1. orthorhombic Co5 Fe2 Ge1 (#55), (100) face, slab thickness = 9.7 Å: HSE06 density of states within about 0.2 eV of the Fermi level 0.288 states/eV per atom, spin polarisation near the Fermi level -10.62 %, largest spin moment on one atom 3.354 μB
2. orthorhombic Ge1 Se1 Te3 Zr1 (#36), sheet, 1 ML: HSE06+D3 computed smallest direct gap 1.606 eV
3. tetragonal Ag1 B1 Ge1 O4 (#82), (100) face, slab thickness = 4.9 Å: optB86b-vdW electron affinity 3.65 eV
4. In3AlSb4 (I-42m), Ga substituting for In (site 2 of 2), 1 in 12: HSE06 substitution energy 0.02 eV
5. Ba3Fe3Si2TaO14 (P321), neutral Fe vacancy, 46-atom cell: N12 (remark: not the ground state; doubtful) computed widest gap near the Fermi level 0.314 eV
6. tetragonal In1 Mg7 Sn2 (#139), (100) face, slab thickness = 4.8 Å: GGA-PBEsol work function 3.73 eV
7. MgGeF4 (P1), sheet, 2 layers: r²SCAN+rVV10 ionization potential 7.01 eV
8. Pt3Al (Pm-3m), (311) surface, 7.0 Å film: HISS (remark: doubtful: it includes the strain energy of another functional's geometry) surface energy 2.14 J/m²